* Ti$_{3}$NbC$_{2}$N$_{2}$ (space group No. 65), neutral vacant C site, 32-atom cell, μ$_{i}$ = μ$_{i}$(pure element): HSE (remark: doubtful: it includes the strain energy of another functional's geometry) formation energy 0.61 eV
* In$_{3}$GaAl$_{2}$As$_{6}$ (space group No. 8), neutral vacant As site (next to 2 Ga and 2 In), 36-atom cell, μ$_{i}$ = μ$_{i}$(pure element): OFR2 (remark: doubtful: it includes the strain energy of another functional's geometry) formation energy 2.96 eV
* Ba$_{2}$ScFeO$_{6}$ (space group No. 225), neutral vacant Sc site, 40-atom cell, μ$_{i}$ = μ$_{i}$(pure element): HSE (remark: not the ground state; doubtful: it includes the strain energy of another functional's geometry) formation energy 13.93 eV
* TaSn$_{2}$Pt$_{2}$Se$_{10}$ (space group No. 164), neutral Sn-on-Pt antisite defect, 45-atom cell, μ$_{i}$ = μ$_{i}$(pure element): optB88-vdW (remark: doubtful: it includes the strain energy of another functional's geometry) formation energy 0.20 eV
* Sr$_{2}$Au$_{4}$AgGa$_{3}$ (space group No. 21), neutral Ag-on-Au antisite defect (site 1 of 3), 30-atom cell, μ$_{i}$ = μ$_{i}$(pure element): r²SCAN+SOC (remark: doubtful: it includes the strain energy of another functional's geometry) formation energy 0.60 eV
* W5Mo7 (space group P2/m), neutral W-on-Mo antisite (site 4 of 4), 24-atom cell, Mo-rich: PET-OMat-S (machine-learned potential) formation energy 0.03 eV
* K$_{2}$CaSnO$_{4}$ (space group No. 10), neutral K-on-Ca antisite defect, 32-atom cell, μ$_{i}$ = μ$_{i}$(pure element): SevenNet-l3i5+D3(BJ) (machine-learned potential) formation energy 4.88 eV
* Ti4C2AsSe (space group P-6m2), neutral Ti vacancy (site 2 of 2), 32-atom cell, from the pure elements: r²SCAN formation energy 5.12 eV
* CaPd$_{2}$Ag$_{4}$ (space group No. 139), neutral vacant Pd site, 28-atom cell, μ$_{i}$ = μ$_{i}$(pure element): GGA-PBEsol formation energy 1.60 eV
* Tl$_{2}$Au$_{4}$S$_{3}$ (space group No. 59), neutral vacant Tl site, 36-atom cell, μ$_{i}$ = μ$_{i}$(pure element): HSE (remark: doubtful: it includes the strain energy of another functional's geometry) formation energy 1.74 eV
* SnHf$_{2}$MoS$_{8}$ (space group No. 12), neutral Sn-on-Hf antisite defect, 24-atom cell, μ$_{i}$ = μ$_{i}$(pure element): vdW-DF-cx (remark: doubtful: it includes the strain energy of another functional's geometry) formation energy 3.57 eV
* Sr$_{3}$Cr$_{2}$O$_{8}$ (space group No. 5), neutral vacant Sr site (10-fold site), 26-atom cell, μ$_{i}$ = μ$_{i}$(pure element): r²SCAN+rVV10 (remark: doubtful: it includes the strain energy of another functional's geometry) formation energy 5.57 eV
* Ba$_{2}$ZnAsSb (space group No. 11), neutral vacant Ba site (3-fold site), 30-atom cell, μ$_{i}$ = μ$_{i}$(pure element): HSE (remark: doubtful: it includes the strain energy of another functional's geometry) formation energy 5.14 eV
* Hf$_{2}$AsP (space group No. 194), neutral As-on-P antisite defect, 32-atom cell, μ$_{i}$ = μ$_{i}$(pure element): rVV10 (remark: doubtful: it includes the strain energy of another functional's geometry) formation energy 1.08 eV
* GeSi7 (space group C2/m), neutral Si interstitial, 48-atom cell, Ge-rich: LDA (remark: doubtful: it includes the strain energy of another functional's geometry) formation energy 3.21 eV
* La2AgAl7 (space group P-4m2), neutral La interstitial, 30-atom cell, from the pure elements: PET-OMat-S (machine-learned potential) formation energy 3.30 eV